Computed values

According to DFT-r2SCAN, Ge substituting for Si complexed with an interstitial H atom in β-silicon nitride (net magnetization 1 μB (q = 0), 0 μB (q = -1)) (remark: it has rearranged away from the named sites; one charge is never the lowest (negative U); this method missed its lab check) has a (0/-) CTL above the VBM of 1.72 eV and a (0/-) CTL below the CBM of 3.27 eV. According to DFT-HSE06, Mg substituting for Si complexed with an interstitial H atom in 4H-silicon carbide [P6$_3$mc] (at the k site of Si, total magnetic moment 1 μ_B for q = 0 and 0 μ_B for q = -1) has a (0/-) CTL above the VBM of 0.65 eV and a (0/-) CTL below the CBM of 2.49 eV. According to DFT-HSE06, Pt substituting for Ga in ordered Ga$_{0.25}$Al$_{0.75}$P [P$\bar{4}$3m] (chemically ordered alloy) (remark: spin-orbit coupling matters here, and is left out; less sure for a partly filled d or f shell) has a (+/0) CTL above the VBM of 0.59 eV, a (+/0) CTL below the CBM of 1.71 eV, a (0/-) CTL above the VBM of 1.28 eV, a (0/-) CTL below the CBM of 1.03 eV, a (-/2-) CTL above the VBM of 1.84 eV and a (-/2-) CTL below the CBM of 0.46 eV. According to G0W0 from r²SCAN + r²SCAN relaxation energies, Bi substituting for P in ordered In$_{0.5}$Al$_{0.5}$P [P$\bar{4}$m2] (remark: not converged with the cell's size; spin-orbit coupling matters here, and is left out; not checked against measurements) has a (+/0) CTL above the VBM of 0.31 eV. According to r²SCAN with HSE06 band edges, C substituting for S in zinc-blende ZnS [F$\bar{4}$3m] (remark: a charge may not be stable; an unsure finite-size correction; the host's gap may be too narrow) has a (4+/3+) CTL above the VBM of 0.05 eV and a (4+/3+) CTL below the CBM of 3.33 eV. At the DD-RSH-CAM level, Rh substituting for Ca in fluorite calcium fluoride (remark: less sure for a partly filled d or f shell; the host's gap may be too wide) shows a (-/2-) CTL above the VBM of 11.62 eV and a (-/2-) CTL below the CBM of 1.72 eV. According to DD-RSH-CAM, Rh on Zn's site in MgZnSe2 [P-4m2] (an ordered alloy) (remark: less sure for a partly filled d or f shell; a charge may not be stable) has a (2+/+) CTL above the VBM of 0.07 eV and a (2+/+) CTL below the CBM of 3.68 eV. At the DFT-r2SCAN level, Be substituting for Ga complexed with a vacant Ga site in wurtzite gallium nitride [P6$_3$mc] (net magnetization 2 μB (q = -2), 1 μB (q = -3)) (remark: the pair isn't bound at some charges; this method missed its lab check) shows a (2-/3-) CTL above the VBM of 1.67 eV and a (2-/3-) CTL below the CBM of 0.69 eV. At the rev-vdW-DF2 level, substrate-free 1L 2H-MoSe$_2$ with one I adatom (remark: such values missed their lab check) shows a (+/0) CTL above the VBM of -0.17 eV, a (+/0) CTL below the CBM of 1.66 eV, a position of the +1/0 defect transition level relative to E$_{vac}$ of -5.70 eV, a (0/-) CTL above the VBM of 0.80 eV, a (0/-) CTL below the CBM of 0.69 eV and a position of the 0/-1 defect transition level relative to E$_{vac}$ of -4.73 eV. At the G0W0 from r²SCAN + r²SCAN relaxation energies level, Sn on Ba's site in rhombohedral BaTiO3 [R3m] (remark: the host's gap is unsure; not converged with the cell's size; not checked against measurements) shows a (2+/0) CTL above the VBM of 1.53 eV. According to r²SCAN+rVV10 with HSE06 band edges, Br substituting for Se in orthorhombic antimony selenide [Pnma] (substitutional on Wyckoff letter c (multiplicity 4), antimony coordination number 3, mean neighbour distance 2.76 Å) (remark: a lower state may be missing; this method missed its lab check) has a (+/-) CTL above the VBM of 1.19 eV and a (+/-) CTL below the CBM of 0.22 eV. According to DD-r²SCAN, substitutional Ge complexed with an interstitial N atom in diamond cubic silicon (spin state with total moment 1 μB for defect charge 0 and 0 μB for defect charge -1, metastable form of the defect at charge 0) has a (0/-) CTL above the VBM of 0.34 eV and a (0/-) CTL below the CBM of 0.80 eV. According to DFT-r2SCAN, substitutional O in C (carbon) [Fd$\bar{3}$m] (net magnetization 0 μB (q = 0), 1 μB (q = -1)) (remark: the spin is unsure; may be a broken-symmetry spin state; this method missed its lab check) has a (0/-) CTL above the VBM of 3.56 eV and a (0/-) CTL below the CBM of 0.80 eV. Experimentally, C60 (Fm-3m) has a defect level below the conduction band of 0.3 eV (film, for O, acceptor-like recombination centre). At the DFT-HSE06 level, an adatom of Si on free-standing monolayer 1T-PtSe2 (remark: the same atoms are lower as another defect; such values missed their lab check) shows a (2+/+) CTL above the VBM of -0.35 eV, a (2+/+) CTL below the CBM of 2.33 eV, a position of the +2/+1 defect transition level relative to E$_{vac}$ of -6.48 eV, a (+/0) CTL above the VBM of -0.06 eV, a (+/0) CTL below the CBM of 2.04 eV and a position of the +1/0 defect transition level relative to E$_{vac}$ of -6.20 eV. At the r²SCAN with HSE06 band edges + a polaron self-interaction correction level, Bi substituting for Nb in B-niobium pentoxide [C2/c] (remark: spin-orbit coupling matters here, and is left out; the host's gap is unsure; the carriers probably lie mostly on the host's atoms) shows a (+/0) CTL above the VBM of 0.70 eV and a (+/0) CTL below the CBM of 3.36 eV. At the HISS level, Y substituting for Zr complexed with a vacant O site in ordered Hf$_{0.5}$Zr$_{0.5}$O$_2$ [Pc] (1Hf+2Zr-coordinated O site (mean 2.11 Å), net spin polarization 1 μB in the -2 charge state and 0 μB in the -3 charge state) (remark: one charge is never the lowest (negative U); the pair isn't bound at some charges; this method missed its lab check) shows a (2-/3-) CTL above the VBM of 6.03 eV and a (2-/3-) CTL below the CBM of 0.47 eV.